compound; symmetry; theory; lowest optical phonon at the zone centre (negative if imaginary) [cm⁻¹]
AuCu3-type YSn3; Pm-3m; DFT-PBE; 71.76